Computed values

Within PBE, B4PN3 [P-43m] is found to have an εs of 8.5. ordered InAs₀.₇₅Sb₀.₂₅ [I4̄2m] was studied in GFN1-xTB (tight binding), where its highest Gamma-point phonon wavenumber of the calculated cell equals 223.3 cm⁻¹. CaF2-type NiSi₂ was studied in r2SCAN, where its density of states N(E) averaged over approximately EF ± 0.2 eV equals 0.273 states/eV per atom and its average Fermi velocity equals 6.767 10⁵ m/s. A silver-on-palladium substitution (site 2 of 3) in NiPd [P4mm] (with 16.7% silver) was studied in PBEsol, where its cell length a equals 2.675 Å, its c-axis length equals 10.66 Å, its average distance from the dopant site to its 12 nearest neighbors equals 2.701 Å and its ΔV/V (per-atom volumes) equals 1.171 %. An antimony-on-tin substitution in ordered Sn₀.₅Ge₀.₅ [R3̄m] (1/14 substitution) was studied in PBE, where its density of states N(E) averaged over approximately EF ± 0.4 eV equals 0.207 states/eV per atom. The (100) surface of Co2NiSi6 [I4/mmm] (7.5 Å film) was studied in LDA, where its workfunction equals 5.21 eV. A (001) film of CoRu (about 12 Å thick, with Al for the outermost Ru) was studied in PBEsol, where its magnetization M equals 0.30 μ_B/atom. The (010) face of ordered Ta₀.₅Nb₀.₅As [Imm2] (6.9 Å slab) was studied in PBEsol, where its workfunction equals 4.80 eV.